First-principles data

HISS gives BaZnO2 (space group P3121) a theoretical band gap of 4.70 eV.
PET-OMat-S (machine-learned potential) gives PbSnSSe (space group R3m) ((0001)-plane biaxial strain: +0.8%) (remark: without LO-TO splitting) a highest optical phonon frequency at Γ of 213 cm-1.
HSE06+BSE predicts that RbPN2 (space group Fd-3m) has a refractive index n at 589 nm with electron-hole interaction of 2.093.
AM05 predicts that CsKLi2ZrSe4 (space group P2) (remark: doubtful: it includes the strain energy of another functional's geometry) has a ΔE_mix vs. C222 Cs2Li2ZrSe4 and C222 K2Li2ZrSe4 of 1.374 meV/atom.
DFT (PBEsol) gives ZrVN (space group P3m1) a C13 of 116.8 GPa, a C33 of 374.4 GPa, a C44 of 60.31 GPa, a direction-averaged Drude plasma frequency of 2.430 eV, a Drude plasma frequency for light polarized along c of 2.679 eV and an orientationally averaged ρλ figure of merit of 24.67 10⁻¹⁶ Ω m².
DSH predicts that La2WN4 (space group Fddd) has a theoretical min. direct gap of 2.986 eV.
r2SCAN meta-GGA predicts that CaSiN2 (space group I-42d) has a hole effective mass (harmonic mean over directions) of 1.313 m_0, an arithmetic mean of the Voigt and Reuss shear moduli of 85.21 GPa, a VRH-averaged elastic modulus E of 215.2 GPa, a C11 of 358.8 GPa and a C12 of 70.93 GPa.
HSE06 hybrid DFT gives Hg3ZnSe2Te2 (space group Amm2) a theoretical band gap of 0.20 eV.
DFT (PBEsol) gives YRuCu (space group Imma) ((001)-plane biaxial strain: +2%) (remark: without LO-TO splitting) a highest optical phonon frequency at Γ of 257 cm-1.
optB88-vdW predicts that In2Al5As4P3 (space group R3m) (remark: doubtful: it includes the strain energy of another functional's geometry) has a formation enthalpy of -0.49 eV per atom.
SCAN predicts that LiNi (space group R-3m) (lattice fixed to that of MgNi) has a magnetic moment of 0.30 μ_B/atom.
vdW-DF2 gives BaSrMg (space group Imma) a volume per atom of 46.4 Å3/atom.
DFT-LDA gives FeAlO4 (space group P21/c) (lattice fixed to that of RuAlO4) an electronic DOS in a window of about ±0.4 eV centered on the Fermi energy of 0.475 states/eV per atom, a spin polarisation near the Fermi level of -14.32 % and a largest single-site spin moment (m_max) of 2.062 μ_B.
PET-OMat-S (machine-learned potential) gives Cu2Si (space group P4/nmm) (remark: without LO-TO splitting) a highest optical phonon frequency at Γ of 363 cm-1.
HSE06 hybrid DFT gives HgZn3S2Se2 (space group Pm) (+2% uniaxial strain along [100]) (remark: without LO-TO splitting) a highest optical phonon frequency at Γ of 311 cm-1.
HSE06 hybrid DFT predicts that AlB3As4 (space group R3m) (at 16 gigapascals) has a volume per atom of 14.1 Å3/atom.